Compound & Symmetry & Functional & Calculated lowest direct bandgap [eV] \\
\hline
FeAsTe & P21/c & HSE06 & 1.62 \\